{"compound": "beta-gallium oxide", "space_group": "No. 12", "system": "interstitial gallium (Ga_i), M_tot = 0 μ_B at q = +3, M_tot = 1 μ_B at q = +2", "method": "HSE06 + one-dimensional multiphonon theory", "remark": "one charge is never the lowest (negative U); from an extrapolated curve; such values missed their lab check badly, and real capture can be far faster", "direct multiphonon-emission cross section for conduction-band electron capture at 150 K, q = +3 [cm²]": 4.4e-14}